At the r2SCAN molecular dynamics level, one impact of a neutral 50 eV Ar atom on α-quartz SiO2(0001), 9.7 geminal silanols/nm², after OH → Cl exchange of 9.7 per nm² (incident along the normal, on a line that passes 1.93 Å from Cl 0.7 Å above the top and 0.54 Å from O 1.4 Å below the top, slab at 0 K) (remark: one trajectory, not a mean) shows a projectile–Cl d_min over the whole run of 2.08 Å, a projectile–O d_min over the whole run of 1.42 Å, a projectile–Si d_min over the whole run of 1.78 Å, a highest single-atom silicon recoil energy in the target of 2.41 eV, a highest single-atom oxygen recoil energy in the target of 23.19 eV and a highest single-atom chlorine recoil energy in the target of 0.98 eV.